DFT results

pristine Mo(110) after an uptake of 7.2 Br atoms nm⁻², recoil ejection of Br from the surface, kick along the outward normal to the Br atom, which has 3 Br-Mo bonds to the surface and is outermost, 0.84 nm² cell at 0 K, one trajectory after a recoil of 3.983 eV by r²SCAN molecular dynamics (remark: the fragment may still share charge with the slab where its flight was stopped) -> kinetic energy of the Br along the normal (at 17.1 fs) 3.40 eV, kinetic energy of the Br along the normal (at 37.1 fs) 2.54 eV, kinetic energy of the Br along the normal (at 60.4 fs) 1.83 eV, kinetic energy of the Br along the normal (at 82.91 fs) 1.39 eV, kinetic energy of the Br along the normal (at 114.22 fs) 1.01 eV, kinetic energy of the Br along the normal (at 149.69 fs) 0.79 eV
Si₃H₈(a) → SiH₃SiH₂SiH₂(a) + H(a) on Si-terminated t-MoSi₂(112) predosed to a coverage of 5.6 I atoms/nm², 1.24 nm² cell by rev-vdW-DF2 (remark: this method missed its lab check on clean surfaces' barriers; the barrier may be far too high, as the path may not begin at the reactant's lowest pose; the surface itself rearranges; the layer rearranges into a higher form than its reference, and a lower one may exist; the search may have missed a lower arrangement of the layer) -> energy of the transition state relative to the gas-phase reactant 0.73 eV